Simulation summary

CaPd2Ag4 in I4/mmm, neutral Pd monovacancy, 28-atom cell, from the pure elements by optPBE-vdW → E_f 1.3 eV
Cd6S4SeTe in P3m1, neutral Cd vacancy (site 1 of 6), 36-atom cell, from the pure elements by SevenNet-l3i5+D3(BJ) (machine-learned potential) → E_f 3.1 eV
Sr2Zn3SnGe4 in P-4m2, neutral Ge-on-Zn antisite (5-fold site), 30-atom cell, from the pure elements by HSE06 hybrid DFT (remark: doubtful: it includes the strain energy of another functional's geometry) → E_f 1.1 eV
K3ZrTa2O9 in P-3m1, neutral native O interstitial, 45-atom cell, from the pure elements by DFT (PBEsol) → E_f 1.2 eV